DFT results

Formula & Symmetry & Theory & Remark & Formation energy [eV/atom] \\
\hline
ScBN2 & P-6m2 & PET-MAD-S 1.6 (machine-learned potential) & doubtful: it includes the strain energy of another functional's geometry & 0.16 \\
AgCuCoSn & F-43m & PET-OMat-S (machine-learned potential) & - & 0.21 \\
Ba3ScVO6 & C2/c & PBE+U & - & -3.15 \\
CaGeSi & R3m & PET-OMAD-S (machine-learned potential) & - & -0.47 \\